Calculated properties

compound	case	theory	remark	size of the quadrupole coupling C_Q of ¹⁷O (mean over the 4 sites where it's bonded to 1 In and 2 Ga) [MHz]	size of the quadrupole coupling C_Q of ¹⁷O (mean over the 5 sites where it's bonded to 1 In, 1 Ga and 1 Zn) [MHz]
amorphous InGaZnO4	O atom (of those within 4 Å) whose 1s level changes most at interstitial H (charge -1)	HSE06 on r²SCAN geometries	such values missed their lab check; a learned potential made the glass; some sites aren't minima in HSE06; some sites include a lasting rearrangement of the glass; most sites probably have a lower form	5.19	4.55